YIr4B4 (space group P42/n), r²SCAN geometry by r²SCAN -> mean Fermi velocity vF 3.72 ×10⁵ m/s